Formula; Space group; Case; Theory; Result; expt.
Sc7Si2Te2; #44; -; r²SCAN+rVV10; "density 4.30 g/cm³; energy above competing phases 36 meV/atom; cohesive energy 4.90 eV/atom; states at Fermi level 0.62 per eV per atom"; -
Ca2MgCu2; #15; -; r²SCAN+rVV10; "density 3.37 g/cm³; energy above competing phases 21 meV/atom; cohesive energy 2.98 eV/atom; states at Fermi level 0.53 per eV per atom"; -
Ca3MoO6; #146; -; DFT (r2SCAN); "density 3.91 g/cm³; energy above competing phases 28 meV/atom; cohesive energy 5.81 eV/atom"; -
YAgTe2; #156; -; r²SCAN+rVV10; "density 5.99 g/cm³; energy above competing phases 31 meV/atom; cohesive energy 4.18 eV/atom"; density 6.6 g/cm³ (trigonal, CuScS2 type, X-ray)
cuprite dicopper oxide; -; -; DFT (r2SCAN); "density 6.21 g/cm³; cohesive energy 4.03 eV/atom"; density 6 g/cm³ (cubic), cohesive energy 3.8 eV per atom (heat of atomization of crystalline solid)
Ba2Ca2As2O; #139; -; r²SCAN+rVV10; "density 4.65 g/cm³; energy above competing phases -70 meV/atom; cohesive energy 4.55 eV/atom"; -
Ti4CrBi2; #140; no spin; DFT (r2SCAN); "density 7.82 g/cm³; cohesive energy 4.05 eV/atom; states at Fermi level 0.311 per eV per atom"; -
Ir3Sn4; #62; -; DFT (r2SCAN); "density 12.68 g/cm³; energy above competing phases 112 meV/atom; cohesive energy 5.08 eV/atom; states at Fermi level 0.14 per eV per atom"; -